1. amorphous phase of InGaZnO4 (3 K/ps quench), O atom (bonded to 1 Ga and 2 Zn; 1.74 Å from the defect) at interstitial H (charge +1; as a hydroxyl; nearest metals In at 2.5 Å, In at 2.7 Å, In at 2.7 Å, Zn at 2.7 Å and Ga at 2.7 Å): LAK on r2SCAN geometries (remark: such values missed their lab check; a learned potential made the glass) quadrupole coupling C_Q of ¹⁷O 3.47 MHz